HSE06 gives the neutral rhodium vacancy in YRhAu₂ (P4/mmm) (supercell of 32 atoms) a density of states within about 0.4 eV of the Fermi energy of 0.271 states/eV per atom. MS-PBEl gives a neutral yttrium-on-magnesium antisite (site 1 of 3) in CaMg₅Y₄ (P4/mmm) (supercell of 40 atoms) a density of states within about 0.4 eV of the Fermi energy of 1.004 states/eV per atom. HSE06 predicts that a lead substitutional on aluminum (site 3 of 3) in RuAl₆ (Cmcm) (site fraction 1/24) has a density of states within about 0.4 eV of the Fermi energy of 0.236 states/eV per atom. HSE06 predicts that a neutral Au-on-Mg antisite (next to 5 Au, 4 Mg and 4 Zr) in Mg3ZrAu2 (Pmc21) (24-atom cell) has a density of states within about 0.4 eV of the Fermi energy of 0.402 states/eV per atom. PBEsol predicts that a neutral Rh-on-Ir antisite (next to 8 Co and 4 Ni) in Ir2RhCo4Ni (P4/mmm) (32-atom cell) has a density of states within about 0.4 eV of the Fermi energy of 1.566 states/eV per atom, a spin polarisation near the Fermi level of -7.24 % and a maximum local spin moment of 1.141 μ_B. r²SCAN+SOC predicts that an iridium substitutional on indium (site 2 of 2) in In₃Te₄ (R3̄m) (site fraction 1/12) has a density of states within about 0.4 eV of the Fermi energy of 0.214 states/eV per atom. r²SCAN+SOC predicts that the neutral vanadium vacancy (next to 2 Rh and 6 V) in V₇Rh (Im3̄m) (supercell of 32 atoms) has a density of states within about 0.4 eV of the Fermi energy of 1.190 states/eV per atom. HSE06 gives a scandium substitutional on zirconium (8-fold site) in Zr₅NiSb₃ (P6₃/mcm) (site fraction 1/20) a density of states within about 0.4 eV of the Fermi energy of 0.515 states/eV per atom.